r2SCAN gives RbK2PdF5 (P4/mbm) a C11 of 46.7 GPa, a C12 of 18.1 GPa, a C13 of 24.3 GPa, a C33 of 58.6 GPa, a C44 of 14.4 GPa and a C66 of 17.6 GPa.
r2SCAN gives Cr4 Cu1 Ge1 S8 (F$\bar{4}$3m) a μ_Cu of -0.06 μ_B, a μ_Cr of 2.70 μ_B and a μ_Ge of -0.08 μ_B.
r2SCAN shifted to the HSE06 gap with spin–orbit coupling gives PbYAgF6 (P-31c) an absorption threshold for vertical transitions at α = 1 μm⁻¹ of 5.24 eV, a calculated E$_{onset}$ − E$_{g}$ of 0.37 eV, an absorption threshold for vertical transitions at α = 10 μm⁻¹ of 5.51 eV, an α$_{dir}$(589 nm) of 0.00 per μm and an ideal solar conversion efficiency of a 0.5 micron thick PV cell without phonon-assisted absorption of 0.0 %.
r2SCAN predicts that alpha-Mn-type Zr$_{5}$Re$_{24}$ (remark: metallic, and in good metals electrons carry most of the heat) has a K/G of 3.01, a P-wave velocity V$_{P}$ of 5.07 km/s, a transverse wave speed c$_{T}$ of 2.43 km/s, a Debye velocity of 2.74 km/s, a θ$_{D}$ of 324 K and a theoretical minimum κ$_{L}$ of 0.87 W m-1 K-1.
r2SCAN+U predicts that Ni1 O6 Se1 Zn2 (C2/c) has a C44 of 90.4 GPa, a C55 of 46.1 GPa, a C66 of 27.8 GPa, a C15 of 3.7 GPa, a C25 of 19.7 GPa and a C35 of -20.2 GPa.
r2SCAN+rVV10 gives mercury rhenium fluoride (Hg$_{2}$ReF$_{6}$) (P$\bar{3}$1m) an average Bader volume of Hg of 27.6 Å³, an average Bader volume of Re of 9.7 Å³ and an average Bader volume of F of 13.7 Å³.
r2SCAN predicts that CaRh$_{2}$Bi$_{2}$ intermetallic (P2$_{1}$/m) has a plasma frequency ω$_{p}$ of 3.49 eV, a root mean square (RMS) electron velocity on the Fermi surface of 4.26 ×10⁵ m/s, a ρ·λ of 18.5 ×10⁻¹⁶ Ω m², a plasma frequency along the direction where it is lowest of 2.22 eV, a largest principal plasma frequency of 4.26 eV and a ρλ product along the best axis of 13.0 ×10⁻¹⁶ Ω m².
r2SCAN gives Ba2CuWO6 (I4/mmm) a barium electric field gradient (V$_{zz}$) of 0.45 ×10²¹ V/m², an EFG asymmetry parameter η at the Ba site of 0.00, a modulus of the barium nuclear quadrupole coupling e²Qq/h of 2.56 MHz, a highest-frequency Ba NQR line of 1.28 MHz, a copper electric field gradient (V$_{zz}$) of -16.0 ×10²¹ V/m² and an EFG asymmetry parameter η at the Cu site of 0.00.
r2SCAN+rVV10 predicts that barium cerium selenide (BaCeSe$_{4}$) (C2/m) has a barium electric field gradient (V$_{zz}$) of 4.20 ×10²¹ V/m², an EFG asymmetry parameter η at the Ba site of 0.93, a modulus of the barium nuclear quadrupole coupling e²Qq/h of 24.0 MHz and a highest-frequency Ba NQR line of 13.6 MHz.
r2SCAN predicts that Sr4Rh2Zn3 (C2/m) has a modulus of elasticity in shear of 17.3 GPa, a modulus of elasticity in tension of 44.3 GPa, a lateral contraction ratio ν of 0.28, a crystallographic density D$_{x}$ of 5.17 g cm⁻³, a bulk modulus of elasticity of 33.0 GPa and a universal anisotropy index A^U of 0.75.
r2SCAN predicts that TaMo$_{6}$ intermetallic (C2/m) has a closest Mo–Mo contact distance of 2.72 Å and a first-neighbor distance r(Ta–Mo) of 2.76 Å.
r2SCAN predicts that VW4Mo2 (P-1) has a modulus of the molybdenum nuclear quadrupole coupling e²Qq/h of 0.533 MHz and a highest-frequency Mo NQR line of 0.155 MHz.
r2SCAN gives BaAg$_{2}$Sn intermetallic (R$\bar{3}$m) a Fermi-level DOS including spin-orbit effects of 0.29 per eV per atom.
r2SCAN+rVV10 predicts that barium magnesium gold antimonide (Ba$_{2}$MgAu$_{3}$Sb$_{4}$) (P$\bar{4}$m2) has a barium electric field gradient (V$_{zz}$) of 3.26 ×10²¹ V/m², an EFG asymmetry parameter η at the Ba site of 0.25, a modulus of the barium nuclear quadrupole coupling e²Qq/h of 18.6 MHz, a highest-frequency Ba NQR line of 9.39 MHz, a magnesium electric field gradient (V$_{zz}$) of -0.54 ×10²¹ V/m² and an EFG asymmetry parameter η at the Mg site of 0.00.
r2SCAN predicts that Ta2MoZn (P4/mmm) has a compression modulus of 200 GPa.
r2SCAN gives MgZrAu$_{4}$ intermetallic (C2/m) a density of states at the Fermi level of 0.35 per eV per atom.
r2SCAN predicts that MgAg$_{14}$Ga intermetallic (Amm2) has an Ag 4d contribution to N(E$_{F}$) in states per eV per Ag atom of 0.049, a Ga 4s contribution to N(E$_{F}$) in states per eV per Ga atom of 0.13 and a Ga 4p contribution to N(E$_{F}$) in states per eV per Ga atom of 0.71.
r2SCAN+rVV10 gives B1 F6 In3 (Cmcm) a calculated direct band gap of 2.57 eV.
r2SCAN predicts that lanthanum manganese copper arsenide (La$_{2}$Mn$_{3}$Cu$_{9}$As$_{7}$) (P$\bar{6}$) has a plasma frequency ω$_{p}$ of 1.02 eV, a root mean square (RMS) electron velocity on the Fermi surface of 3.17 ×10⁵ m/s, a ρ·λ of 158 ×10⁻¹⁶ Ω m², a plasma frequency along the direction where it is lowest of 0.75 eV, a largest principal plasma frequency of 1.41 eV and a ρλ product along the best axis of 83.9 ×10⁻¹⁶ Ω m².
r2SCAN predicts that Ba$_{2}$Ni$_{3}$Ga$_{5}$ intermetallic (Ibam) has a product of resistivity and electron mean free path along the least favourable axis of 43.0 ×10⁻¹⁶ Ω m².
r2SCAN gives the 99Ru Mössbauer spectrum of Hf$_{5}$ZrRu$_{6}$ intermetallic (Cmmm) an average isomer shift relative to Ru metal of -0.09 mm/s.
r2SCAN+rVV10 predicts that rubidium potassium thallium chloride (Rb$_{4}$KTl$_{3}$Cl$_{8}$) (R$\bar{3}$m) has a potassium electric field gradient (V$_{zz}$) of 0.27 ×10²¹ V/m², an EFG asymmetry parameter η at the K site of 0.00, a modulus of the potassium nuclear quadrupole coupling e²Qq/h of 0.390 MHz, a highest-frequency K NQR line of 0.195 MHz, a thallium electric field gradient (V$_{zz}$) of 1.05 ×10²¹ V/m² and an EFG asymmetry parameter η at the Tl site of 0.88.
r2SCAN predicts that hcp Tb has a Tb 5d contribution to N(E$_{F}$) in states per eV per Tb atom of 1.09.
r2SCAN predicts that calcium manganese nitride (CaMn$_{3}$N$_{3}$) (P2$_{1}$/m) has a net magnetic moment μ of 0.00 μB per atom.